{"compound": "P42/nmc Hf0.5Zr0.5O2 containing 12.5 cation% Y, 6.25 cation% Ce and compensating vacancies on 3.12% of O sites", "system": "stress-free, one quasi-random Hf13Zr13Y4Ce2O62 cell", "method": "DFT (PBEsol)", "remark": "not checked against measurements; the tetragonal cell is distorted, and is tetragonal only on average; nearer to cubic than to tetragonal", "direction-averaged optical permittivity": 5.39}
{"compound": "P42/nmc Hf0.5Zr0.5O2 containing 6.25 cation% Y, 3.12 cation% Ti and compensating vacancies on 1.56% of O sites", "system": "stress-free, one quasi-random Zr15Hf14Y2TiO63 cell", "method": "DFT (PBEsol)", "remark": "not checked against measurements", "direction-averaged optical permittivity": 5.35}
{"compound": "Ti-substituted HfO2 with the tetragonal P42/nmc structure and an Ti cation fraction of 6.25%", "system": "clamped to the polar phase's (001) plane at -2% biaxial strain, in its own lowest orientation, one quasi-random Hf30Ti2O64 cell", "method": "DFT (PBEsol)", "remark": "not checked against measurements; the tetragonal cell is distorted, and is tetragonal only on average", "direction-averaged optical permittivity": 5.20}
{"compound": "tetragonal (P42/nmc) Hf0.5Zr0.5O2 with Ca on 3.12% of the cation sites and compensating vacancies on 1.56% of the O sites", "system": "clamped to the polar phase's (001) plane at -1% biaxial strain, in its own lowest orientation, one quasi-random Zr16Hf15CaO63 cell", "method": "DFT (PBEsol)", "remark": "not checked against measurements", "direction-averaged optical permittivity": 5.32}
{"compound": "tetragonal P42/nmc Hf0.5Zr0.5O2 with La substituting 6.25% of the cation sites and charge-compensating vacancies on 1.56% of the O sites", "system": "clamped to the polar phase's (111) plane at +1% biaxial strain, in its own lowest orientation, one quasi-random Hf15Zr15La2O63 cell", "method": "r2SCAN meta-GGA", "remark": "not checked against measurements; the tetragonal cell is distorted, and is tetragonal only on average", "direction-averaged optical permittivity": 4.82}
{"compound": "polar orthorhombic (Pca21) HfO2 with Ga on 12.5% of the cation sites and Nb on 12.5% of the cation sites", "system": "stress-free, one quasi-random Hf24Ga4Nb4O64 cell", "method": "r2SCAN meta-GGA", "remark": "not checked against measurements", "direction-averaged optical permittivity": 4.84}
{"compound": "Cr-doped m-HfO2 (P21/c), 18.8 cat% Cr, with 4.69% compensating O vacancies", "system": "stress-free, one quasi-random Hf26Cr6O61 cell", "method": "HSE06 hybrid DFT", "remark": "not checked against measurements", "direction-averaged optical permittivity": 4.29}
{"compound": "Hf0.5Zr0.5O2 in the tetragonal P42/nmc phase", "system": "clamped to the polar phase's (001) plane at +1% biaxial strain, in its own lowest orientation, one quasi-random Hf16Zr16O64 cell", "method": "r2SCAN+rVV10", "remark": "not checked against measurements", "direction-averaged optical permittivity": 4.89}